Y<sub>2</sub>MgAg (P4/mmm) / r²SCAN / nearest-neighbour Y–Ag distance 3.16 Å / nearest-neighbour Y–Mg distance 3.28 Å
Ta<sub>3</sub>V<sub>8</sub>Al (P3m1) / r²SCAN / L* (CIELAB colour) 81 / colour parameter a* 0.00 / b* 0.00 / chroma C* 0.00